GaVSe4 in I-4 was studied in LDA (remark: doubtful: it includes the strain energy of another functional's geometry), where its ΔE_f equals -0.38 eV atom⁻¹.

Within PBE, Cs2SnBrClI4 in No. 107 is found to have a ΔE_f of -1.37 eV atom⁻¹.

Within r2SCAN, a 2D sheet of GeP (remark: doubtful: it includes the strain energy of another functional's geometry) is found to have a ΔE_f of 0.00 eV atom⁻¹.

In2SbI in P63mc was studied in LDA (remark: doubtful: it includes the strain energy of another functional's geometry), where its ΔE_f equals -0.15 eV atom⁻¹.

Within optB88-vdW, HfTaSe4 in No. 10 (remark: doubtful: it includes the strain energy of another functional's geometry) is found to have a ΔE_f of -1.06 eV atom⁻¹.

Within SevenNet-l3i5 (machine-learned potential), Ga5AlP3N3 in Cm is found to have a ΔE_f of -0.32 eV atom⁻¹.

CsRb3H4 in No. 221 was studied in r2SCAN, where its ΔE_f equals -0.25 eV atom⁻¹.

Cd2STe in No. 156 was studied in PBEsol, where its ΔE_f equals -0.46 eV atom⁻¹.

Within SCAN, CaSn3Ta4O14 in R-3m (remark: doubtful: it includes the strain energy of another functional's geometry) is found to have a ΔE_f of -2.62 eV atom⁻¹.

Within PBE, Pb4Sn2S4TeSe in No. 5 is found to have a ΔE_f of -0.47 eV atom⁻¹.

NbSiC2 in P63mc was studied in MACE-MPA-0 (machine-learned potential), where its ΔE_f equals 0.07 eV atom⁻¹.

Within optB86b-vdW, TiNiGeV in No. 31 (remark: doubtful: it includes the strain energy of another functional's geometry) is found to have a ΔE_f of -0.35 eV atom⁻¹.